First-principles data

the aqueous cleavage of the Si-N bond of Si(NHSiH3)(OH)2-NHSiH3 (a cluster model of silicon nitride) by OH⁻ with N(CH3)4⁺, 3 further explicit waters, etchant at 1 mol/L, its parts already together, associative path / ωB97M-V/SMD//B3LYP-D4 (remark: this method missed its lab check; ωB97M-V's Si-N barriers are far below those from measured etch rates) / gas-phase electronic contribution to the activation free energy at 25 °C: 34.2 kJ/mol / continuum solvation contribution to the Gibbs energy of activation at 25 °C: 15.3 kJ/mol / ΔZPVE term in ΔG‡ (25 °C): -1.1 kJ/mol / thermal enthalpy correction to ΔG‡ (excluding ZPE) at 25 °C: -7.6 kJ/mol / entropic barrier −TΔS‡ at 25 °C: 17.7 kJ/mol
monoclinic HfO2 (P21/c), Nb on Hf's site next to interstitial H, charge +1, spin 1/2, about C1 symmetry, nucleus: Hf with 7 O at 2.04 to 2.24 Å, 3.41 Å from the atom with the most spin / r²SCAN on HSE06 geometries / atomic spin population (Voronoi partitioning): 0.004 electrons
O vacancy with added H near the amorphous HfO2/amorphous Al2O3 interface, z = 0.1 Å into amorphous Al2O3, with z = 0 at interface 1 / r2SCAN (remark: one site in one model; a nearby site is lower; a lower state of another sort isn't counted; not checked against measurements) / hydrogen binding energy (positive when bound, relative to the free atom) for a charge-conserving reaction at q = +1: 3.76 eV
a free-standing (100) film of 6 cation layers cut from rutile (P42/mnm) GeO2, 2×2 cell, with 3 HF taken up on each face per 51 Å² cell / r²SCAN on r²SCAN+rVV10 geometries (remark: not checked against measurements; sensitive to the arrangement of H) / unsigned vacuum potential jump ΔV_vac between opposite faces: 0.53 eV
ScAl (Pm-3m), free-standing 4.06 nm thick (110) film, 17 atomic layers / RPBE on rescaled r²SCAN geometries (remark: this method missed its lab check on elements' work functions) / work function Φ: 3.53 eV
amorphous Nb2O5, one H2O molecule / r²SCAN on r²SCAN+rVV10 geometries (remark: not checked against measurements; a learned potential made the glass; for the intact gas, which may also react with the glass; in some cells one of the path's saddles is unconfirmed, so the barrier may be too low, or a lower path may be missing, or what the saddle joins is unconfirmed, or the barrier is only a lower bound for its path, or counted from a lower form of the glass, or the energy may include a settling of the glass) / median Ea for diffusion (highest transition state on the easiest route through the glass vs. the most stable site, n = 5 cells): 1.41 eV
aqueous oxidation of the Si-H bond of Si-H at a corner of a ten-atom cage cut from silicon and capped with H, as on a (111) face (a cluster model of silicon) by H2O2 with F⁻, 3 more explicit waters, c(etchant) = 1 mol/L, etchant preassembled, oxidation in multiple steps / LC-ωPBE-D3(BJ)/SMD//B3LYP-D4 (remark: this method missed its lab check; the change with temperature is unreliable) / log₁₀(k_TST/s⁻¹) per bond (80 °C, [preassociated etchant] = 1 M): -11.8
silicon carbodiimide nitride (Aea2), iron at the carbon position / DD-RSH-CAM (remark: this method missed its lab check on levels) / FWHM at 300 K of the luminescence from electron capture by a centre of charge 0: 0.69 eV
hexagonal lanthanum(III) oxide (P-3m1), silicon at the lanthanum position neighboring yttrium at the lanthanum position, charge 0, spin 1/2, about Cs symmetry, nucleus: La with 7 O at 2.35 to 2.76 Å, 3.98 Å from the atom with the most spin, mean of 2 alike / r²SCAN on HSE06 geometries (remark: this charge is never the stable one; the isotropic part lacks core polarization) / A_iso(¹³⁹La): 24.0 MHz / lanthanum-139 axial hyperfine parameter b (with A∥ = a + 2b): -0.47 MHz
gaseous Nb(O)HEt2, name: diethylhydridooxoniobium / B2GP-PLYP-D3(BJ)//ωB97X-D3(BJ) (remark: not checked against measurements) / IE_v: 8.80 eV / AIE (cation rearranges): 7.06 eV / adiabatic EA with rearrangement of the anion: 0.63 eV / VDE of the anion after isomerisation: 1.04 eV
gaseous Re(NH2NH)Cl4 / ωB97M-V//ωB97X-D3(BJ) / ground-state spin multiplicity: 3
diamond cubic Si (Fd-3m), As on Si's site next to Pt on Si's site, net spin 0 μB at charge +1 and 1 μB at charge 0 / HISS + one-dimensional multiphonon theory with HSE06 coupling (remark: from an extrapolated curve; other routes probably dominate; such values missed their lab check badly, and real capture can be far faster) / electron capture cross-section σn at 300 K via direct multiphonon emission, defect charge q = +1 before capture: 9.3e-22 cm² / hole-capture cross section of the 0 charge state at 300 K, direct multiphonon process: 1.8e-21 cm²